Calculated properties

ScIr2Hf (space group Fm-3m) | optB88-vdW | formation enthalpy: -1.07 eV atom⁻¹
Ba2UCdO6 (space group Fm-3m) | MACE-MPA-0 (machine-learned potential) | formation enthalpy: -2.85 eV atom⁻¹
Cd8SeTe7 (space group Pmm2) | SCAN+rVV10 | formation enthalpy: -0.46 eV atom⁻¹
InAl4AsSb4 (space group Imm2) | PBEsol | formation enthalpy: -0.14 eV atom⁻¹
CaCu2O3 (space group Cmmm) | PBEsol | formation enthalpy: -1.39 eV atom⁻¹
Rb4HfTe4 (space group I-42m) | r²SCAN | formation enthalpy: -1.15 eV atom⁻¹
Ta3P4 (space group Immm) | MS-PBEl | formation enthalpy: -0.60 eV atom⁻¹
YNb2Al4 (space group I4/mmm) | HSE06 | formation enthalpy: -0.52 eV atom⁻¹
Sn2PtS6, two-dimensional structure | PBEsol | formation enthalpy: -0.46 eV atom⁻¹
C2H6Se6 (space group P21/c) | HSE06+D3(BJ) (remark: doubtful: it includes the strain energy of another functional's geometry) | formation enthalpy: 0.27 eV atom⁻¹
Sr3Ga (space group P4/mmm) | PBEsol | formation enthalpy: -0.19 eV atom⁻¹
ordered LaInSe0.5S2.5 (space group Cm) | optB88-vdW (remark: doubtful: it includes the strain energy of another functional's geometry) | formation enthalpy: -1.42 eV atom⁻¹
AgSc2CSn (space group P4/mmm) | BEEF-vdW | formation enthalpy: -0.32 eV atom⁻¹
ordered Hg0.5Zn0.5Se (space group Ima2) | HSE06 | formation enthalpy: -0.57 eV atom⁻¹
MgLuAg2 (space group P4/mmm) | SG4 | formation enthalpy: -0.25 eV atom⁻¹
Ca2Al3Ga5 (space group P2) | HSE06 (remark: doubtful: it includes the strain energy of another functional's geometry) | formation enthalpy: -0.32 eV atom⁻¹
Be3CdMg3S7 (space group R3m) | HSE06 (remark: doubtful: it includes the strain energy of another functional's geometry) | formation enthalpy: -1.15 eV atom⁻¹
Cu2CdGeSe4 (space group Aem2) | PBEsol | formation enthalpy: -0.30 eV atom⁻¹
ordered InP0.5As0.5 (space group P4/mmm) | r2SCAN+D3(BJ) | formation enthalpy: -0.14 eV atom⁻¹
ScFe2CoC (space group P4/mmm) | PBEsol | formation enthalpy: -0.30 eV atom⁻¹
Ge3Si2C (space group P3m1) | r2SCAN+rVV10 (remark: doubtful: it includes the strain energy of another functional's geometry) | formation enthalpy: 0.39 eV atom⁻¹
Mo2FeB2 (space group P4/mbm) | PBEsol | formation enthalpy: -0.50 eV atom⁻¹
Cs2SnCl6 (space group I4/mmm), relaxed from P21/c | PBEsol | formation enthalpy: -1.62 eV atom⁻¹
MgTl2P2 (space group P63/mmc) | PET-OMAD-S (machine-learned potential) | formation enthalpy: -0.04 eV atom⁻¹